Computed values

Task: estimate the r²SCAN+rVV10 result for HgAlICl₄ (C2/m, no. 12).
Answer: Al–Cl nearest-neighbor distance 2.10 Å and Hg–I nearest-neighbor distance 2.68 Å

Task: estimate the r²SCAN result for Li₃Ce₂PaS₆ (C2/m, no. 12).
Answer: Li–S nearest-neighbor distance 2.68 Å, Pa–S nearest-neighbor distance 2.77 Å and Ce–S nearest-neighbor distance 2.87 Å